Calculations on interstitial O near the interface of SiO2 on Si0.5Ge0.5(001) strained to Si (3.7 Å into the amorphous SiO2 from interface 2, bonded to 1 O + 1 Si at charge 0, bonded to 2 Si at charge -2) with DFT (r2SCAN) (remark: one site in one model; shallow levels aren't counted; its depth differs with its charge) yield a charge state stable throughout the band gap of Si0.5Ge0.5 of -2 e.